DFT results

Formula	Symmetry	Functional	Lowest optical phonon frequency at Γ (imaginary shown as negative) [cm-1]
Te	P4$_{1}$, #76	r2SCAN+D3(BJ)	38.31
Bi2OTe2	Cmc21	PET-OMat-S (machine-learned potential)	23.69